Compound & Space group & Case & Method & Remark & Result \\
\hline
Co2AlSi2 (cobalt aluminum silicide) & P-3m1, #164 & tin substitutional on aluminum (Sn_Al), 1-in-9 replacement & r²SCAN & - & average DOS within approximately ±0.4 eV of the Fermi level 0.309 states/eV per atom \\
AuSnBi intermetallic & F-43m, #216 & (110) surface, 4.8 Å thick & r²SCAN & - & surface energy per unit area 0.34 J m-2 \\
Mg3ZnN (magnesium zinc nitride) & Pm-3m, #221 & - & HSE06 & - & calculated band gap Eg 0.00 eV \\
PdNiSn2 intermetallic & P-3m1, #164 & (10-10) surface, 6.9 Å thick & AM05 & doubtful & average DOS within approximately ±0.2 eV of the Fermi level 0.529 states/eV per atom \\